Task: estimate the r2SCAN result for W incorporated on the Hf sublattice (site 1 of 3) in Hf3P2 (Pnma) (substitution level 1/24) (remark: doubtful: it includes the strain energy of another functional's geometry).
Answer: energy of substitution 2.23 eV

Q: What does PBE+D3 give for InSb(110) (4.7 Å thin film)?
A: The VBM depth below vacuum is 4.64 eV.
Experimentally, it has an ionisation energy of 4.84 eV (single crystal, (110) face, 1x1 surface).